First-principles data

ThV4O12 (I41/acd) was studied in r²SCAN, where its electron DOS mass m$_{de}$ equals 11 mₑ, its effective density of states at the conduction band edge at room temperature equals 8.9e+20 cm^-3, its energy difference between the first and second conduction bands equals 0.00 eV, its effective mass of a hole (m*$_h$) equals 19 mₑ, its effective hole mass for density of states calculations equals 20 mₑ and its effective density of states at the valence band edge at room temperature equals 2.2e+21 cm^-3.